{"compound": "TiCuB", "space_group": "Cmcm", "system": "C substituting for B, 1 in 10", "method": "LDA", "electronic density of states near the Fermi level (within about 0.4 eV) [states/eV per atom]": 0.301}